DFT results

Task: estimate the PET-OMAD-S (machine-learned potential) result for a (11-20)-oriented GaAuZr4N2 surface in P-6m2, #187 (d_slab = 6.5 Å).
Answer: surface energy 1.8 J/m²

Q: What does HISS give for a (11-20)-oriented TlCdCsCl6 surface in P312, #149 (d_slab = 6.8 Å) (remark: doubtful: it includes the strain energy of another functional's geometry)?
A: The surface energy is 0.1 J/m².

Q: What does SevenNet-l3i5 (machine-learned potential) give for a (010)-oriented Sc6SiSe5 surface in C2/m, #12 (d_slab = 11.5 Å)?
A: The surface energy is 0.6 J/m².

Task: estimate the r2SCAN meta-GGA result for a (010)-oriented ordered In0.6Al0.4P0.8As0.2 surface in Imm2, #44 (d_slab = 6.1 Å) (remark: doubtful: it includes the strain energy of another functional's geometry).
Answer: surface energy 0.9 J/m²

Task: estimate the r2SCAN meta-GGA result for the (100) surface of LaCoGeN in P4/nmm (3.8 Å film).
Answer: surface energy 1.3 J/m²

Q: What does r2SCAN+SOC give for a (10-11)-oriented RhIr4 surface in R-3m, #166 (d_slab = 7.0 Å) (remark: doubtful: it includes the strain energy of another functional's geometry)?
A: The surface energy is 3.0 J/m².

Task: estimate the r2SCAN+SOC result for a (110)-oriented AlIrNbLi surface in F-43m, #216 (d_slab = 10.8 Å).
Answer: surface energy 2.3 J/m²

Q: What does r2SCAN meta-GGA give for a (100)-oriented RuMnScSi2 surface in I-4m2, #119 (d_slab = 7.7 Å)?
A: The surface energy is 2.2 J/m².

Task: estimate the HSE06 hybrid DFT result for a (100)-oriented alpha-sodium monouranate surface (d_slab = 11.4 Å).
Answer: surface energy 0.5 J/m²

Q: What does r2SCAN+D3(BJ)-ATM give for the (10-10) surface of Mg4Pd2Ag3 in P-3m1 (7.8 Å film)?
A: The surface energy is 1.4 J/m².

Task: estimate the PET-OMAD-S (machine-learned potential) result for a (110)-oriented Ru3MoSi2 surface in P4/mmm, #123 (d_slab = 8.1 Å).
Answer: surface energy 2.4 J/m²

Q: What does DFT-LDA give for the (11-20) surface of ScZrN2 in R-3m (11.2 Å film) (remark: doubtful: it includes the strain energy of another functional's geometry)?
A: The surface energy is 3.2 J/m².

Q: What does DFT (PBEsol) give for the (100) surface of FeIrPt6 in I4/mmm (3.9 Å film)?
A: The surface energy is 2.5 J/m².

Q: What does vdW-DF give for a (11-20)-oriented Sr2P surface in R-3m, #166 (d_slab = 4.5 Å) (remark: doubtful: it includes the strain energy of another functional's geometry)?
A: The surface energy is 0.6 J/m².

Task: estimate the HISS result for a (110)-oriented AlIrTaLi surface in F-43m, #216 (d_slab = 10.8 Å) (remark: doubtful: it includes the strain energy of another functional's geometry).
Answer: surface energy 2.8 J/m²

Task: estimate the PET-MAD-S 1.6 (machine-learned potential) result for the (010) surface of Ti2Ta4Nb in P-1 (6.1 Å film).
Answer: surface energy 2.6 J/m²

Q: What does HSE06 hybrid DFT give for a (110)-oriented Sn2InPd3 surface in Cmcm, #63 (d_slab = 12.2 Å) (remark: doubtful: it includes the strain energy of another functional's geometry)?
A: The surface energy is 1.0 J/m².

Task: estimate the r2SCAN+D3(BJ)-ATM result for a (010)-oriented SnPd5Mg6 surface in Immm, #71 (d_slab = 10.0 Å).
Answer: surface energy 1.3 J/m²

Q: What does DFT (PBEsol) give for a (100)-oriented SnPb4Se5 surface in Immm, #71 (d_slab = 4.3 Å)?
A: The surface energy is 0.3 J/m².

Task: estimate the HSE06 hybrid DFT result for the (010) surface of Sc3Rh in Pnma (12.6 Å film) (remark: doubtful: it includes the strain energy of another functional's geometry).
Answer: surface energy 1.4 J/m²

Q: What does r2SCAN+SOC give for a (100)-oriented Y2Se2Te surface in Immm, #71 (d_slab = 8.4 Å)?
A: The surface energy is 0.8 J/m².

Q: What does HSE06 hybrid DFT give for a (11-20)-oriented ordered V2Ge0.5Si0.5N surface in P-6m2, #187 (d_slab = 4.4 Å) (remark: doubtful: it includes the strain energy of another functional's geometry)?
A: The surface energy is 1.8 J/m².

Task: estimate the mBEEF result for a (110)-oriented Pt2MoSiGe2 surface in Pmc21, #26 (d_slab = 9.9 Å) (remark: doubtful: it includes the strain energy of another functional's geometry).
Answer: surface energy 1.8 J/m²

Task: estimate the vdW-DF-cx result for the (100) surface of Ti3Zr2C2N3 in C2/m (4.5 Å film) (remark: doubtful: it includes the strain energy of another functional's geometry).
Answer: surface energy 4.3 J/m²

Q: What does PET-OMAD-S (machine-learned potential) give for the (100) surface of SrCu2SiS4 in I-42m (6.1 Å film)?
A: The surface energy is 0.4 J/m².

Task: estimate the r2SCAN meta-GGA result for a (100)-oriented ordered Zr0.2Ti0.8 surface in I4/m, #87 (d_slab = 13.1 Å).
Answer: surface energy 1.8 J/m²

Task: estimate the r2SCAN+rVV10 result for the (10-10) surface of BaRh2Sb in R-3m (5.2 Å film).
Answer: surface energy 1.0 J/m²

Task: estimate the DFT (PBEsol) result for a (001)-oriented MnSbSe2Br surface in Pnma, #62 (d_slab = 12.7 Å) (remark: not the ground state).
Answer: surface energy 0.3 J/m²

Task: estimate the SevenNet-l3i5 (machine-learned potential) result for a (110)-oriented cubic potassium hexafluorogermanate surface (d_slab = 11.6 Å).
Answer: surface energy 0.2 J/m²

Q: What does DFT (PBEsol) give for a (100)-oriented Al2GaCu8 surface in P-1, #2 (d_slab = 3.5 Å)?
A: The surface energy is 1.8 J/m².

Task: estimate the DFT (PBEsol) result for a (100)-oriented SnHf8 surface in I4/mmm, #139 (d_slab = 4.7 Å).
Answer: surface energy 2.1 J/m²

Q: What does DFT (PBEsol) give for a (100)-oriented AlIr2TaSr surface in I-4m2, #119 (d_slab = 8.4 Å)?
A: The surface energy is 1.7 J/m².